Computed values

We ran PW91 on Ge5Si (Imm2) (remark: doubtful: the gap is so narrow that the bands may be crossed or inverted) and found that its calculated E<sub>g</sub> is 0.09 eV. We ran HSE06@PBE on a freestanding sheet of Sn<sub>3</sub>TeSe<sub>5</sub> and found that its calculated E<sub>g</sub> is 1.17 eV. We ran HSE06+D3(BJ)-ATM on ordered Sc<sub>0.75</sub>In<sub>0.25</sub>N (110) (P4/mmm) (d<sub>slab</sub> = 9.1 Å) and found that its calculated E<sub>g</sub> is 2.01 eV. When Bi<sub>2</sub>Sb<sub>2</sub>Se<sub>3</sub>STe<sub>2</sub> (Pm) is calculated with PBE+D3(BJ), the calculated E<sub>g</sub> is 0.53 eV. When a film with its surfaces parallel to the (111) planes of Au (~12 Å thick, outermost Au replaced by Pt) is calculated with DFT-r2SCAN, the calculated E<sub>g</sub> is 0.00 eV. When BiSrBaCl (110) (P4/mmm) (d<sub>slab</sub> = 6.6 Å) is calculated with PBE+D3(BJ), the calculated E<sub>g</sub> is 0.82 eV. We ran HSE06@PBE on a freestanding sheet of SnF<sub>4</sub> (I4/mmm) (3L) and found that its calculated E<sub>g</sub> is 5.93 eV. We ran r2SCAN+SOC on a film with its surfaces parallel to the (11-20) planes of HfSe (~9 Å thick, outermost Se replaced by Te) and found that its calculated E<sub>g</sub> is 0.00 eV. When β-Si<sub>3</sub>N<sub>4</sub> (0001) (P6<sub>3</sub>/m) (d<sub>slab</sub> = 4.4 Å) is calculated with HSE06@PBE, the calculated E<sub>g</sub> is 2.62 eV. When bulk Si3N4 (amorphous) is measured, the band gap is 5.0 eV (approximate value). We ran HSE03 on ordered Sn<sub>0.5</sub>Ge<sub>0.5</sub>O<sub>2</sub> (010) (P2<sub>1</sub>/c) (d<sub>slab</sub> = 7.0 Å) and found that its calculated E<sub>g</sub> is 3.05 eV. When InNaSe<sub>2</sub> (R-3m) is calculated with DFT-HSE06, the calculated E<sub>g</sub> is 1.91 eV. When TaVO5 (P2/m) is calculated with DFT-r2SCAN, the calculated E<sub>g</sub> is 1.26 eV.